| compound | symmetry | functional | formation enthalpy [eV per atom] |
|---|---|---|---|
| Cu3MoO5(SO4) | Pnma | r²SCAN+U | -1.36 |
| K4Ac3PuO8 | R-3m | r2SCAN | -2.75 |
| Na3Mn2PuO6 | C2/m | r²SCAN+U | -2.32 |
| C6H4BrNO | P21/c | r²SCAN+rVV10 | -0.07 |